Computed values

RPBE predicts that substitutional Mn on the Al site at the Σ5 (210)[001] symmetric tilt grain boundary in L1₂-ordered Al3Sc (Γ = 1/1.12 atoms/nm²) (remark: not checked against measurements) has an impurity segregation energy at the most favourable site with respect to a substitutional lattice site in bulk Al3Sc (negative = exothermic) of -0.59 eV.